Computed values

PBEsol gives S substituting for N in Y4CNSe2 (P2/m) (1 in 4) a substitution energy of -0.76 eV. r²SCAN predicts that a slab cut parallel to the (10-10) plane of InCu (t ≈ 11 Å, outermost In atoms replaced with Al) has a density of states within about 0.2 eV of the Fermi level of 0.438 states/eV per atom. HSE06 gives WMoTi4P4 (P4/m, no. 83) a transverse speed of sound in a polycrystal of 4.078 km/s and an elastic Debye temperature of 561.3 K. HSE06 predicts that a neutral Sc-on-La antisite in LaScPd6 (P4/mmm) (32-atom cell) has a density of states within about 0.4 eV of the Fermi level of 0.249 states/eV per atom. MACE-MPA-0 (machine-learned potential) predicts that a mercury-for-zinc substitution (site 3 of 3) in AlZn7 (P-6m2, no. 187) (substituted fraction x = 1/21) (remark: doubtful: it relaxed to a cell whose proportions differ from the given one's by over 8%) has a substitution energy of 0.41 eV. PBEsol gives a tellurium-for-phosphorus substitution in ZnNi5P (P4/mmm, no. 123) (substituted fraction x = 1/4) a substitution energy of 2.72 eV. HSE06 gives a selenium-for-oxygen substitution (site 3 of 4) in NaH2S2O4 (C2, no. 5) (x_Se = 6.25%) a mean distance from the doped site to its nearest neighbour of 2.113 Å and a change in volume per atom of 9.504 %. r²SCAN gives a chlorine-for-sulfur substitution (2-fold site) in FeRbS2 (C2/m, no. 12) (substituted fraction x = 1/20) (remark: doubtful: the cell isn't fully relaxed) a net spin moment of the cell of 1 μB and a largest spin moment on one atom of 3.429 μB. r²SCAN gives MgGe2O3 (C2/m) a mean distance from Ge to its 4 nearest neighbours of 2.026 Å. TPSSh gives GaInTeS5 (P1, no. 1) a calculated band gap of 2.70 eV. PET-MAD-S 1.6 (machine-learned potential) predicts that Al3Rh (P6_3/mmc, no. 194) has a lowest optical phonon at the zone centre (negative if imaginary) of 88.98 cm⁻¹. r2SCAN+SOC gives an indium-for-aluminum substitution (next to 4 N) in Al5N4As (Cm, no. 8) (substituted fraction x = 1/15) (remark: doubtful: it includes the strain energy of another functional's geometry) a substitution energy of 2.87 eV.